Simulation summary

- CsMoSO6 in P312: DFT (LDA) density of states within about 0.2 eV of the Fermi energy 0.294 states/eV per atom, electron spin polarization in an energy window around E_F 7.48 %, maximum atom-resolved spin moment 0.125 μB
- MoCo4Al5 in P4/mmm: DFT-HSE06 (remark: doubtful: the cells may be in different spin or electronic states, so their differences needn't come from the stated change) density of states within about 0.2 eV of the Fermi energy 0.282 states/eV per atom
- AgAl2S4 in P-42m, tetragonal, +1.5% (001) biaxial strain: N12 density of states within about 0.2 eV of the Fermi energy 0.687 states/eV per atom, elastic strain energy 2.328 meV per atom, mean biaxial stress (tension positive) 1.208 GPa
- EuCuSBr in P4/nmm, tetragonal: DFT-r2SCAN density of states within about 0.2 eV of the Fermi energy 1.411 states/eV per atom, electron spin polarization in an energy window around E_F 97.49 %, maximum atom-resolved spin moment 6.529 μB
- PtCu5 in C2/m, monoclinic: DFT-r2SCAN density of states within about 0.2 eV of the Fermi energy 0.303 states/eV per atom
- Ti3CoPt2Si3 in P3m1, trigonal, -2% (0001) biaxial strain: DFT-PBEsol density of states within about 0.2 eV of the Fermi energy 0.487 states/eV per atom, elastic strain energy 8.504 meV per atom, mean biaxial stress (tension positive) -4.392 GPa
- HfZrTaS6 in R3, rhombohedral, cell parameters taken from HfZrTaSe6: DFT-r2SCAN density of states within about 0.2 eV of the Fermi energy 0.529 states/eV per atom
- HfTa2CrC3 in R3m, on the lattice of HfTa2NbC3: DFT-PBEsol density of states within about 0.2 eV of the Fermi energy 0.658 states/eV per atom, electron spin polarization in an energy window around E_F -6.35 %, maximum atom-resolved spin moment 1.665 μB
- Sr2FeIr4Ge3 in P-4m2, -0.75% uniaxial strain along [110]: DFT-r2SCAN density of states within about 0.2 eV of the Fermi energy 0.485 states/eV per atom, electron spin polarization in an energy window around E_F -27.95 %, maximum atom-resolved spin moment 3.243 μB, elastic strain energy 0.549 meV per atom, σ (uniaxial, tension positive) -1.217 GPa
- AuAg4 in Immm, orthorhombic: optPBE-vdW density of states within about 0.2 eV of the Fermi energy 0.264 states/eV per atom
- W2ReS6 in P-6m2: rVV10 density of states within about 0.2 eV of the Fermi energy 0.445 states/eV per atom
- Y2AlSi in Amm2, orthorhombic: optB86b-vdW density of states within about 0.2 eV of the Fermi energy 0.691 states/eV per atom, average v_F 3.045 10⁵ m/s